First-principles data

| Crystal | Symmetry | Method | Remark | Formation energy [eV per atom] | measured |
|---|---|---|---|---|---|
| hexagonal ClTeY | P6₃mc, #186 | PET-OMat-S (machine-learned potential) | doubtful: it relaxed to a cell whose proportions differ from the given one's by over 8% | -1.82 | - |
| rock-salt HfC | Fm-3m | rVV10 | doubtful: it includes the strain energy of another functional's geometry | -0.97 | formation enthalpy = -208 kJ/mol (NaCl-type) |